Computed values

slab of Ge(110) whose top-layer atoms are each capped with one H, etch step (*Ge)(*GeH)Ge(OH)2 + H2O(g) + H2O(g) → (*GeH)Ge(OH)3 + *GeH + H2O(g) (H2O breaking the Ge-Ge back bond, with a second H2O as the proton's relay; once the site has reacted with 1 H2O), simulation box with 1.36 nm² in-plane area
functional: r²SCAN+rVV10
length of the newly formed Ge–O bond in the product: 1.78 angstrom
length of the newly formed Ge–H bond in the product: 1.53 angstrom